- triclinic Ba2Fe(HP2O7)(P2O7) [P1, no. 1]: r²SCAN+U shifted to the HSE06 gap threshold energy for direct absorption of 1 per micrometer 4.18 eV, calculated offset of the absorption onset above the band gap 0.16 eV, threshold energy for direct absorption of 10 per micrometer 4.26 eV, direct absorption coefficient at 589 nm 0.00 per μm, ideal solar cell efficiency for a 0.5 μm thick absorber with direct absorption only 0.0 %
- trigonal CsBiTeO6 [P312, no. 149]: r2SCAN E(VB) − E(VB−1) 0.02 eV
- orthorhombic Zr2Zn3Al3 [Pmmm, no. 47]: r2SCAN Bader partial charge averaged over Zr sites 1.07 e, Bader partial charge averaged over Zn sites -0.65 e, Bader partial charge averaged over Al sites -0.06 e
- monoclinic Ta6Nb3Pt [P21/m, no. 11]: r2SCAN ρ × λ (worst axis) 17.2 ×10⁻¹⁶ Ω m²
- Ba2ScMg2Bi4 [C2/m]: r²SCAN+rVV10 5p orbital population per Ba atom (occupied states) 6.0, EF-referenced center of mass of the occupied Ba 5p partial DOS -13.90 eV, 3d orbital population per Sc atom (occupied states) 1.7, EF-referenced center of mass of the occupied Sc 3d partial DOS -1.73 eV, 6s orbital population per Bi atom (occupied states) 1.8, EF-referenced center of mass of the occupied Bi 6s partial DOS -10.50 eV
- triclinic Li4Mn3Sb(PO4)4 [P1, no. 1]: r²SCAN+U first-neighbor distance r(P–O) 1.51 angstrom, first-neighbor distance r(Li–O) 1.97 angstrom, first-neighbor distance r(Mn–O) 2.01 angstrom, first-neighbor distance r(Sb–O) 2.05 angstrom
- monoclinic In2ZrBr4Cl2 [C2/m, no. 12]: r²SCAN+rVV10 volume per atom 30.0 Å^3/atom
- monoclinic NaAlF4 (sodium aluminum tetrafluoride) [P21/c, no. 14]: r2SCAN 3p orbital population per Al atom (occupied states) 0.5, barycentre of the filled part of the Al 3p band referenced to the valence band edge Ev -3.46 eV, 2p orbital population per F atom (occupied states) 5.7, barycentre of the filled part of the F 2p band referenced to the valence band edge Ev -1.82 eV
- trigonal BaLaIO6 [P312, no. 149]: r2SCAN me* 0.64 m_0
- Y2CoSi [P21/m]: r2SCAN Bader partial charge averaged over Y sites 1.54 e, Bader partial charge averaged over Co sites -1.34 e, Bader partial charge averaged over Si sites -1.73 e
- orthorhombic Hf3Ag2In3 [Immm, no. 71]: r2SCAN real part of the dielectric function at 633 nm 3.0, imaginary part of the relative permittivity at 633 nm 24
- orthorhombic Ca2AgGaF8 [Cmmm, no. 65]: r2SCAN mean Bader basin volume V_Bader of Ag 20.9 Å3, mean Bader basin volume V_Bader of Ca 12.2 Å3, mean Bader basin volume V_Bader of Ga 6.5 Å3, mean Bader basin volume V_Bader of F 15.5 Å3
- monoclinic Y2NiSn3 [Cm, no. 8]: r2SCAN interband ε2 averaged over 800–2500 nm 40
- V6CoAu [Pm-3]: r2SCAN DOS at EF 1.12 per eV per atom
- rhombohedral Sc3NbNi8 [R3m, no. 160]: r2SCAN 3d orbital population per Sc atom (occupied states) 1.9, EF-referenced center of mass of the occupied Sc 3d partial DOS -2.43 eV, 4d orbital population per Nb atom (occupied states) 4.4, EF-referenced center of mass of the occupied Nb 4d partial DOS -2.67 eV, 3d orbital population per Ni atom (occupied states) 8.8, EF-referenced center of mass of the occupied Ni 3d partial DOS -2.25 eV
- orthorhombic Sr3In4Bi4 [Immm, no. 71]: r²SCAN+rVV10 single-crystal elastic constant C44 4.0 GPa, single-crystal elastic constant C55 8.1 GPa, single-crystal elastic constant C66 15.4 GPa
- orthorhombic Sc2Ru2In [Immm, no. 71]: r2SCAN optical absorption per unit volume of a small spherical particle in water between 400 and 700 nm 14 μm²/μm³, optical absorption per unit volume of a small spherical particle in water between 700 and 1350 nm 4.3 μm²/μm³
- monoclinic La5Ni5Cu2 [C2/m, no. 12]: r2SCAN La 5d contribution to N(EF) in states per eV per La atom 0.81, La 4f contribution to N(EF) in states per eV per La atom 0.086, Ni 3d contribution to N(EF) in states per eV per Ni atom 0.38, Cu 3d contribution to N(EF) in states per eV per Cu atom 0.099
- GdCrO3 [Pnma]: r²SCAN+U largest local spin moment inside an integration sphere 6.85 Bohr magnetons, splitting between spin-up and spin-down bands averaged over the top 1 eV of filled states 0.019 eV, mean spin-splitting energy over the first 1 eV of the unoccupied bands 0.007 eV, min E(other magnetic orders) − min E(altermagnetic orders) 0.4 meV per magnetic atom
- monoclinic K2Zn3O4 [C2/c, no. 15]: r2SCAN single-crystal elastic constant C44 36.4 GPa, single-crystal elastic constant C55 23.7 GPa, single-crystal elastic constant C66 31.3 GPa, single-crystal elastic constant C15 -2.2 GPa, single-crystal elastic constant C25 -2.6 GPa, single-crystal elastic constant C35 -2.5 GPa
- monoclinic Rb3LaCe2Se6 [C2/m, no. 12]: r²SCAN+rVV10 volume per atom 33.2 Å^3/atom
- AuSi [C2/m]: r2SCAN DOS at the Fermi level (SOC included) 0.15 per eV per atom
- monoclinic KNbCl6 (potassium hexachloroniobate(V)) [C2/c, no. 15]: r²SCAN+rVV10 electron m* (∥ b) 2.9 m_0, conduction-band effective mass at 2° from the c axis 3.0 m_0, me* at 2° from the (100) plane normal 4.0 m_0
- triclinic C15H10ClNO [P-1, no. 2]: r²SCAN+rVV10 hydrostatic pressure coefficient of the energy gap -103 meV/GPa, calculated band-gap deformation potential dE_g/d ln V 1.29 eV, calculated V(∂Eg^dir/∂V) 1.27 eV, bulk modulus B 12.5 GPa
- monoclinic CdInF5 [C2/c, no. 15]: r2SCAN energy above hull (E_hull) 48 meV/atom, atomization energy per atom 3.75 eV/atom, calculated density 4.87 g/cc
- monoclinic C14H10IN [Cc, no. 9]: r²SCAN+rVV10 shifted to the HSE06 gap b-axis refractive index at 589 nm 1.83, refractive index n at 29° from [100] (λ = 589 nm) 1.88, principal index of refraction at λ = 589 nm with vibration direction 39° from c 2.11
- tetragonal Ba2Pt4CuIn3 [P-4m2, no. 115]: r2SCAN volume per atom 23.4 Å^3/atom
- melilite-type Eu2Be2SiO7: r2SCAN electron DOS effective mass 5.7 m_0, effective density of states at the conduction band edge at 300 K 3.5e+20 cm^-3, separation between the lowest conduction band and the next one of the same spin 0.00 eV, energy offset to the CBM of the other spin channel 3.92 eV, mh* 3.3 m_0, density-of-states mass md* for holes 1.9 m_0
- monoclinic Ag2TaV2Se6 [C2/m, no. 12]: r2SCAN energy offset ΔE to the next same-spin valence band 0.07 eV
- PbPdIO6 [C2]: r2SCAN net magnetic moment μ 0.00 Bohr magnetons per atom
- hexagonal ordered LiTa0.5Nb0.5S2 [P-6m2, no. 187]: r²SCAN shifted to the HSE06 gap static refractive index n(0) 3.32, high-frequency dielectric constant 11.0, real part of the complex refractive index at 589 nm 4.57, optical anisotropy Δn in the long-wavelength limit 0.757, refractive-index anisotropy at 589 nm 2.031, threshold energy for direct absorption of 1 per micrometer 1.84 eV
- triclinic MnMoO3(SeO3)·H2O [P-1, no. 2]: r²SCAN+U single-crystal elastic constant C44 28.3 GPa, single-crystal elastic constant C55 31.2 GPa, single-crystal elastic constant C66 37.0 GPa, single-crystal elastic constant C14 -4.0 GPa, single-crystal elastic constant C15 -9.7 GPa, single-crystal elastic constant C16 -15.5 GPa